Calculated properties

compound; space group; case; method; result
Cl2F2La2Se; No. 166; -; r2SCAN+D3(BJ)-ATM; "theoretical largest spacing between adjacent energy levels near the Fermi level 3.053 eV; theoretical HOMO-LUMO energy gap ΔEHL 3.053 eV"
Mg3BN3; P4/mmm; Cd substituting for B, 1 in 4; HSEsol; "theoretical largest spacing between adjacent energy levels near the Fermi level 1.282 eV; theoretical HOMO-LUMO energy gap ΔEHL 0.000 eV; total spin magnetic moment of the cell 1 Bohr magnetons; maximum atom-resolved spin moment 0.206 Bohr magnetons"
cation-ordered orthorhombic zinc titanium nitride; -; In_Ti, substitution level 1/8; r2SCAN+D3(BJ)-ATM; "theoretical largest spacing between adjacent energy levels near the Fermi level 2.731 eV; theoretical HOMO-LUMO energy gap ΔEHL 0.000 eV"
BaNbO3; No. 194; -; hybrid DFT (HSE06); "theoretical largest spacing between adjacent energy levels near the Fermi level 1.507 eV; theoretical HOMO-LUMO energy gap ΔEHL 0.860 eV"